Computed values

mBJ run on BeLiP [P4/nmm], ε_[001] = +0.75%, uniaxial finished: mh* (harmonic average over directions) = 0.408 m₀
PBEsol run on Hf₄InN₂Sn [P6̄m2] finished: lowest Γ-point phonon frequency excluding acoustic modes (imaginary reported as negative) = 51.64 cm⁻¹, phonon contribution to the basal-plane electrical resistivity at 300 K = 17.13 μΩ·cm, c-axis resistivity due to electron-phonon scattering at 300 K = 52.72 μΩ·cm, electron-phonon coupling strength λ = 0.387, electron mean free path at 300 K = 7.097 nm
WC run on Ca3TaO4 [P2/c] (remark: doubtful: it includes the strain energy of another functional's geometry) finished: ΔHf = -2.70 eV per atom
PBEsol run on Ag₂NiW [Pmmm] finished: ΔHf = 0.56 eV per atom